DFT results

H-covered Si(001)-2×1, reaction GeCl4(g) + H* → GeCl3* + HCl(g) (exchange with a surface group; the two bonds swap partners) at a surface Si atom, 2.36 nm² surface cell
functional: rev-vdW-DF2//r2SCAN+rVV10
remark: not checked against measurements
binding energy before reaction (negative if bound): -0.32 eV
energy change on going from the separated reactants to the separated products: -0.36 eV
reaction energy ΔE, separated reactants → adsorbed products (before desorption): -0.51 eV
desorption energy of the gas-phase product: 0.15 eV

hydroxylated α-cristobalite SiO$_{2}$(101) with 4.9 single silanols per nm², reaction O-Mo(NMe2)3* + H2O → O-Mo(NMe2)2(OH)* + HNMe2 (co-reactant's ligand exchange; following O-H* + Mo(NMe2)4 → O-Mo(NMe2)3* + HNMe2; the grafted Mo is bonded to one O of the surface), 1.63 nm² surface cell
functional: ωB97M-V//r2SCAN+rVV10 with a CCSD(T) cluster correction
remark: not checked against measurements
binding energy before reaction (negative if bound): -0.58 eV
energy change on going from the separated reactants to the separated products: 0.27 eV